Calculated properties

CdMgSi₂P₄ (I4̄), vacancy on the Si sublattice, Wyckoff position 2d (0, 0.5, 0.75); r2SCAN with HSE06 band edges (remark: further charges may be stable); (2+/+) charge transition level above the VBM: 0.85 eV; (2+/+) charge transition level below the CBM: 1.27 eV; (+/0) charge transition level above the VBM: 0.93 eV; (+/0) charge transition level below the CBM: 1.19 eV; (0/3-) charge transition level above the VBM: 2.02 eV; (0/3-) charge transition level below the CBM: 0.10 eV
Cu₂UO₁₀P₂ (C2/m), neutral vacancy on the Cu sublattice, at the Cu-rich extreme; r²SCAN; energy of formation: 3.94 eV
Cd(CH₄N₂S)₂(SCN)₂·2H₂O (P1̄), vacancy on the N sublattice; DD-RSH-CAM; (+/0) charge transition level above the VBM: 3.46 eV; (+/0) charge transition level below the CBM: 3.01 eV; (0/-) charge transition level above the VBM: 3.76 eV; (0/-) charge transition level below the CBM: 2.71 eV; (-/2-) charge transition level above the VBM: 4.38 eV; (-/2-) charge transition level below the CBM: 2.08 eV
cesium hexachlorotungstate(V) (C2/c), (111)-oriented surface, top layer Cl, then Cl, Cl, Cl and Cs; r2SCAN+U+rVV10; outward shift δz of outer Cl atoms with respect to mid-slab: 0.02 Å
CuAu-I ordered InGaAs2 (P-4m2), Fe on Ga's site, in the growth that favours it most; r2SCAN+rVV10 with HSE06 band edges; formation energy (charge +2, Fermi level at VBM): 1.89 eV; formation energy (charge +1, Fermi level at VBM): 1.27 eV; formation energy (charge 0, Fermi level at VBM): 0.90 eV; formation energy (charge -1, Fermi level at VBM): 1.44 eV; formation energy (charge -2, Fermi level at VBM): 2.92 eV
PdAs₂F₁₂ (P1̄), (012̄)-oriented surface, top layer 2 F, then 4 F, from the bulk band edges; HSE06; EA: 6.93 eV
ScAlB₂O₆ (R3̄), (101̄4)-oriented surface, top layer O, then O and B, from the bulk band edges; r²SCAN; ionization potential (IP): 7.88 eV
Ga₄AsP₃ (P4̄3m), O on the P site, at the allowed chemical potentials that minimize its formation energy; r2SCAN with HSE06 band edges; formation energy (charge +1, Fermi level at VBM): 1.26 eV; formation energy (charge 0, Fermi level at VBM): 2.53 eV; formation energy (charge -1, Fermi level at VBM): 3.42 eV
β-germanium diselenide (P2₁/c), (011)-oriented surface, top layer 2 Se, then Se, Se, Ge and 2 Ge, from the bulk band edges; r2SCAN+rVV10; EA: 4.12 eV
hexagonal antiperovskite Ba₃SbN (P6₃/mmc), vacancy on the Sb sublattice; r2SCAN+rVV10 with HSE06 band edges (remark: further charges may be stable); ZPL position for electron capture by a center of charge +2: 0.91 eV; lattice relaxation energy for electron capture by the +2 charge state: 0.22 eV; luminescence band maximum for radiative capture of an electron by the defect with charge +2: 0.68 eV; emission bandwidth at 300 K for electron capture by a center of charge +2: 0.25 eV
sodium dipotassium citrate (P1̄), N on the O site, crystallographic site 2i, (x, y, z) = (0.41, 0.09, 0.2); r2SCAN+rVV10 with HSE06 band edges; number of unpaired electrons in the +1 charge state: 0.00; number of unpaired electrons in the 0 charge state: 1; number of unpaired electrons in the -1 charge state: 0.00
BaZrO3 (R-3c), O vacancy; r2SCAN with HSE06 band edges (remark: further charges may be stable); emission linewidth at 300 K for hole capture by the +1 charge state: 0.58 eV
zinc-blende InP (F-43m), P on In's site next to Zn on In's site; HSE06; binding energy of the complex (positive means attraction) for p-type limit, EF = Ev: 0.57 eV; binding energy of the complex (positive means attraction) for EF = Ev + Eg/2: 0.57 eV; binding energy of the complex (positive means attraction) for n-type limit, EF = Ec: 0.08 eV; binding energy of the complex (positive means attraction) for neutral defects: 1.42 eV
YNaGeO₄ (Pnma), (010)-oriented surface, top layer half a plane of Na, then O; r²SCAN; energy of occupied surface states above the valence band maximum: 0.52 eV; scalar surface stress ½ Tr f (positive if tensile): 0.2 N/m
VOF3 (P21/c), F vacancy, site 4e at 0.41 0.61 0.81; r2SCAN+rVV10 with HSE06 band edges (remark: further charges may be stable); number of unpaired electrons in the +1 charge state: 0.00; number of unpaired electrons in the 0 charge state: 1; number of unpaired electrons in the -1 charge state: 0.00
hafnium silicate (I4₁/amd), complex of La on the Hf site and Y on the Hf site; HSE06 (remark: a lower state of La_Hf–Y_Hf(+1) may be missing; shallow levels aren't counted); highest stable charge state: 1 e
Pt₃NiMg₄ (I4/mmm), (101)-oriented surface, top layer half a plane of Ni, then Mg; r²SCAN; scalar surface stress ½ Tr f (positive if tensile): 1.4 N/m
Bi₂BaSe₄ (Cmcm), (130)-oriented surface, top layer BaSe, then 2 Se; r2SCAN+rVV10; surface energy per unit area: 0.42 J m⁻²
Mn₃Ti₃SiAs₂ (P6̄2m), (0001)-oriented surface, top layer Mn₃As₂, then Ti₃Si; r²SCAN; work function φ: 4.15 eV
Ba₄As₂Te (I4₁/amd), (001)-oriented surface, top layer half a plane of Te, then 2 Ba; r2SCAN+rVV10; avg. surface energy γs: 0.50 J m⁻²; energy of occupied surface states above the valence band maximum: 0.12 eV; E_CBM − ESS (lowest unoccupied surface state): 0.39 eV; directionally averaged mean tensile surface stress f: 0.4 N/m
NaGaO2 (Pna21), Yb on Na's site; r2SCAN with HSE06 band edges (remark: further charges may be stable); ZPL for capture of a valence-band hole (initial charge state +1): 2.49 eV; Franck-Condon shift dFC for capture of a hole by a center of charge +1: 0.70 eV; mean phonon energy Eph for capture of a hole by the +1 charge state: 53 meV; Huang–Rhys factor S (lower bound, hole capture, q = +1): 13.1; ΔEb (classical, nonradiative hole capture, q = +1): 1.15 eV; luminescence band maximum for radiative capture of a hole by the defect with charge +1: 1.79 eV
Cd₂TeSe (P3m1), (101̄2)-oriented surface, top layer half a plane of Cd, then Te, from the bulk band edges; HSE06; EA: 4.71 eV
famatinite-type Cu₃SbSe₄, Au as a dilute alloying solute; r²SCAN (remark: it replaces Sb; with a chemical potential of -0.5 eV for the replaced atom); heat of solution with respect to the pure elemental solute: 0.30 eV
baddeleyite-type hafnium oxide, complex of F on the O site and Nb on the Hf site; HSE06 (remark: shallow levels aren't counted); highest stable charge state: 2 e
tetragonal Sn₃Ru₂, (001)-oriented surface, top layer half a plane of Ru, then 2 Sn; r²SCAN; scalar surface stress ½ Tr f (positive if tensile): -0.2 N/m
CaVAlO₄ (Pnma), random solid solution; r2SCAN+U; mean first-shell distance R for V–O pairs: 2.03 Å; mean first-shell distance R for Al–O pairs: 1.95 Å
calcium metagermanate perovskite (Pnma), (120)-oriented surface, top layer O, then O and Ca₂Ge₂O₂; r²SCAN; surface energy per unit area: 1.16 J m⁻²
AuOF (R-3), S on F's site; HSE06; (+/0) charge transition level above the VBM: 1.18 eV; (+/0) charge transition level below the CBM: 2.04 eV
TiBa₂S₄ (P2₁/m), (010)-oriented surface, top layer S, then Ba₂TiS₂, from the bulk band edges; HSE06; EA: 3.15 eV
FeCuAg₂F₇ (C2/c), (111̄)-oriented surface, top layer 2 F, then F, from the bulk band edges; HSE06; ionization potential (IP): 7.67 eV
potassium hydrogen cyanamide (P2₁2₁2₁), (001)-oriented surface, top layer H (out of CNH), then N, KC, N, K, N, CN (out of CNH) and H; r2SCAN+rVV10; surface energy per unit area: 0.36 J m⁻²
Sb₃AsTe₆ (P2₁/m), (101̄)-oriented surface, top layer Te, then As, Te and Sb, from the bulk band edges; r2SCAN+rVV10; ionization potential (IP): 4.80 eV